Simulation summary

[GGA-PBEsol] Mo replacing Ni at a (110) twin boundary in NiSi (MnP-type), 1.47 solute atoms per nm² (remark: not checked against measurements): energy of segregation from the same kind of site in bulk NiSi to the most stable site (negative if bound) = -0.41 eV